DFT results

WFeB (tungsten iron boride) (space group Pnma), (210)-oriented surface; r²SCAN; E_ads(O) from r2SCAN: -1.25 eV
SnZnCuAgTe4 (space group I-4); r²SCAN+rVV10; crystal density: 6.00 g/cm^3; formation energy ΔEcp relative to the most competing phases: 25 meV atom⁻¹; E_coh per atom: 3.02 eV/atom
Sc6IrAg5 intermetallic (space group Cmmm); r²SCAN; incompressibility: 97 GPa
Ca3ZnO (calcium zinc oxide) (space group Pm-3m), (211)-oriented surface; r²SCAN; γ_surf: 0.80 J m⁻²
La2NiO4 (space group Cmce); r²SCAN+U, with HSE06's ε∞; frequency of the highest optical mode at the Γ point (LO–TO splitting included): 691 cm⁻¹
ZnGa8V7O24 (zinc gallium vanadium oxide) (space group P-3m1); HSE; V/N: 10.3 Å³ per atom
GdSbI6 (space group R3); r²SCAN+rVV10 (remark: the magnetic order is undecided); magnetic moment: 0.88 μB per atom
wurtzite-derived BeSiN2; HSE; calculated minimum direct energy gap: 6.66 eV
Mg6TiO8 (magnesium titanium oxide) (space group Fm-3m); r²SCAN; magnetic moment: 0.00 μB per atom
ordered Hf0.5Zr0.5O2 (space group P2_1); derived from HSE06, and from the study of self-trapping (r²SCAN, with the carrier's self-interaction removed), with any spin-orbit correction; calculated Eg (incl. any SOC shift) − small electron polaron level depth: 4.56 eV
Ni5Se8 (nickel selenide) (space group F-43m); r²SCAN+rVV10; magnetic moment: 0.00 μB per atom
Y6Pd2C (yttrium palladium carbide) (space group P2_1/c); HSE; calculated energy band gap: 0.00 eV
Cu16Mg8Ge7IrTe32 (space group C2); r²SCAN+rVV10; max. atomic moment: 0.30 μB; net magnetization: 0.00 T; lowest energy among non-FM spin configurations, referenced to FM: -3 meV per magnetic atom
Zn7PdIn16O32 (zinc palladium indium oxide) (space group P-43m); r²SCANh (remark: the magnetic order is undecided); max. atomic moment: 1.27 μB; net magnetization: 0.03 T
BaPr2NiO5 (barium praseodymium nickel oxide) (space group Immm); HSE (remark: 4f levels left out); calculated energy band gap: 3.43 eV
CeZrIn6 intermetallic (space group P4/mmm); r²SCAN+rVV10 (remark: the magnetic order is undecided); magnetic moment: 0.00 μB per atom
orthorhombic Cr7C3, (100)-oriented surface, without spin polarization; GGA-PBEsol; γ_surf: 3.28 J m⁻²
InGa2N3 (space group Cmc21), (100) surface; r²SCAN+rVV10 (remark: from the mean of two faces 0.6 eV apart; about 0.6 eV more on a face of like energy); semilocal EA: 4.14 eV; semilocal IP: 5.64 eV
Hg2GeTe4 (space group I-4), (101) surface; r²SCAN (remark: may be polar); γ_surf: 0.28 J m⁻²
Ba5Ga6O14 (barium gallium oxide) (space group Cmc2_1), (111)-oriented surface; r²SCAN; γ_surf: 0.75 J m⁻²
moganite (SiO2), (31-1)-oriented surface; r²SCAN+rVV10; γ_surf: 2.08 J m⁻²; vs expt.: SiO2 (amorphous): mean surface energy = 0.26 J/m² (296 K, total surface energy, anhydrous, heat of solution)
La3AlS6 (lanthanum aluminum sulfide) (space group Cmc2_1), (021)-oriented surface; r²SCAN; γ_surf: 0.61 J m⁻²
ZrTaN3 (zirconium tantalum nitride) (space group Pnma), vanadium substituting for zirconium; the study of a defect (r²SCAN, against HSE06's band edges); E_form (mid-gap Fermi level, growth conditions favoring the defect): 1.56 eV; ΔHf of the defect at EF = E_VBM + Eg/2 on its energetically preferred site, in its most favorable growth limit: 1.56 eV
NbHfSrNaO6 (space group F-43m); the study of doping limits (r²SCAN, against HSE06's band edges); E_pin(p-type) − E_VBM: 2.32 eV